Simulation summary

crystal	space group	theory	result
monoclinic Co(BF4)F	C2/c	r²SCAN+U	rms vibrational amplitude of cobalt along a single axis at T = 298 K 0.117 Å; rms vibrational amplitude of boron along a single axis at T = 298 K 0.122 Å; rms vibrational amplitude of fluorine along a single axis at T = 298 K 0.159 Å
Mn3PdO8	R-3m	r²SCAN+U+rVV10	rms vibrational amplitude of manganese along a single axis at T = 298 K 0.067 Å; rms vibrational amplitude of palladium along a single axis at T = 298 K 0.063 Å; rms vibrational amplitude of oxygen along a single axis at T = 298 K 0.076 Å
trigonal Gd2CF2	P-3m1	r2SCAN	rms vibrational amplitude of gadolinium along a single axis at T = 298 K 0.066 Å; rms vibrational amplitude of carbon along a single axis at T = 298 K 0.079 Å; rms vibrational amplitude of fluorine along a single axis at T = 298 K 0.089 Å
monoclinic KBiO2	C2/c	r2SCAN	rms vibrational amplitude of potassium along a single axis at T = 298 K 0.126 Å; rms vibrational amplitude of bismuth along a single axis at T = 298 K 0.109 Å; rms vibrational amplitude of oxygen along a single axis at T = 298 K 0.123 Å